crystal  case  functional  remark  average N-Si bond length to the surface [Å]  average Bader charge on each molecule's largest adsorbed fragment [e]  change in the cell's dipole moment from the uninhibited surface (positive if its positive end points outward) [e Å]
non-crystalline SiO2 with 4.1 surface OH groups per square nanometer  inhibitor layer of aniline (bound by aniline + OH* → C6H6N* + H2O), lateral cell area 1.45 nm², 0.7 molecules per square nanometre  r²SCAN+rVV10  one patch of a glass that a learned potential made; the slab has a lower form; this layer may not form  1.71  -0.77  0.16
Si(100)-(2×1) with Cl-Si-Si-Cl surface dimers (one Cl per dimer atom)  full inhibitor layer of aniline (bound by aniline + Cl* → C6H6N* + HCl), lateral cell area 1.18 nm², 3.4 molecules per square nanometre  r²SCAN+rVV10  this layer may not form  1.73  -0.77  0.55